Simulation summary

crystal & symmetry & system & functional & result \\
\hline
ZrRu6P4 & P-6m2 & - & GGA-PBEsol & theoretical density 9.22 g/cm3; density of states at the Fermi level 0.39 per eV per atom \\
LaRu$_{3}$B$_{2}$ & P6/mmm & - & GGA-PBE & E$_{f}$ -0.40 eV/atom \\
Yb2Pd2Cd & P4/mbm & (201) surface & r²SCAN & γ$_{surf}$ 0.93 J/m² \\
TbTh$_{2}$Al$_{6}$ & P6/mmm & - & r²SCAN & volume per atom 22.5 Å³ per atom \\
KNbO$_{2}$ & P6$_{3}$/mmc & H interstitial & r²SCAN, against HSE06's band edges & donor depth below E$_{c}$ 0.64 eV; interstitial hydrogen acceptor energy E$_{A}$ − E$_{V}$ 1.20 eV; min(E$_{T}$ − E$_{V}$, E$_{C}$ − E$_{T}$) for the deepest defect level 0.64 eV \\
Pb$_{2}$Bi$_{2}$O$_{2}$S$_{3}$ & C2/m & - & r²SCAN+rVV10 & volume per atom 22.4 Å³ per atom \\
B2 RhIn & - & - & r²SCAN & theoretical density 10.99 g/cm3; energy above the convex hull of competing phases -149 meV per atom; atomization energy per atom 4.44 eV/atom; density of states at the Fermi level 0.64 per eV per atom \\
threefold vacancy beside La in HfO2 at Δμ(O) = −4.5 eV & - & - & VASP (HSE06 single points, Freysoldt) & relaxation energy E$_{rel}$ of the first electron 1.05 eV; photoionization energy of the first trapped electron 3.02 eV; binding energy 1.15 eV \\
BaAl$_{2}$ & Imma & - & r²SCAN & E$_{f}$ -0.28 eV/atom \\
Bi2CuFeO6 & R3 & - & r²SCAN+U & volume per atom 12.1 Å³ per atom \\
EuCu & Pm$\bar{3}$m & - & r²SCAN & E$_{f}$ -0.04 eV/atom \\
ThCr2Si2-type BaRu2As2 & I4/mmm & (001) surface, another cut & r²SCAN & γ$_{surf}$ 0.93 J/m² \\